formula & system & method & remark & result \\
\hline
an isolated pair of neutral N and Br atoms & lowest electronic state found, classical scattering by the repulsive part of the potential, by centre-of-mass energy & scalar-relativistic Hartree-Fock & not checked against measurements & momentum-transfer cross section at 100 eV 2.56 Å²; momentum-transfer cross section at 300 eV 1.48 Å²; momentum-transfer cross section at 1000 eV 0.671 Å²; momentum-transfer cross section at 3000 eV 0.293 Å² \\
an isolated pair of neutral S and Kr atoms & lowest electronic state found, relative to the separate atoms & scalar-relativistic ωB97M-V & not checked against measurements & interaction potential at an internuclear distance of 1.8 Å 3.631 eV; interaction potential at an internuclear distance of 2 Å 1.630 eV; interaction potential at an internuclear distance of 2.2 Å 0.966 eV; interaction potential at an internuclear distance of 2.4 Å 0.850 eV; interaction potential at an internuclear distance of 2.6 Å 0.515 eV; interaction potential at an internuclear distance of 2.8 Å 0.232 eV \\